DFT results

DD-RSH-CAM predicts that germanium-site phosphorus in Ge4Se3S (P-1) (ordered alloy, Wyckoff position 2i with 1 S and 2 Se neighbors at an average distance of 2.53 Å) has a P–S nearest-neighbour bond length for charge +1 of 2.14 Å, a P off-site displacement, q = +1 of 0.37 Å, a P–Se nearest-neighbour bond length for charge -1 of 2.31 Å and a P off-site displacement, q = -1 of 0.83 Å.